Computed values

With PBE0, we obtain for Ga_{Zn}–W_{In} in InGaZnO4 [#10] (ordered mixed crystal) (remark: Ga_Zn–W_In(+4) may not be converged; W_In(+3) may not be converged) an E_bind (Ga_{Zn}^{1+} + W_{In}^{3+} → (Ga_{Zn}–W_{In})^{4+}, energy cost of separating the pair) of -0.73 eV.